Within LDA, Fe3AlH in Pm-3m (-0.8% uniaxial strain along [110]) is found to have a net magnetic moment μ of 1.18 Bohr magnetons per atom.
B2 CuSc was studied in PET-OMat-S (machine-learned potential), where its aggregate compressional wave velocity V$_{P}$ equals 5.069 km/s, its v$_{t}$ (polycrystal) equals 2.644 km/s and its Debye temperature from elastic constants equals 341.4 K.
Within GGA-PBE, a free-standing 2D crystal of GaTe (+0.8% biaxial strain in its plane) is found to have an average nearest-neighbor distance of 2.595 Å, a thickness d from the bottommost to the topmost atom of 4.996 Å, a shortest Ga nearest-neighbour distance of 2.477 Å and a longest Ga–neighbour distance in the first coordination sphere of 2.713 Å.
NiCoRu$_{2}$ in P2/m, #10 was studied in SevenNet-l3i5 (machine-learned potential) (remark: without LO-TO splitting), where its highest optical phonon frequency at Γ equals 282 cm-1.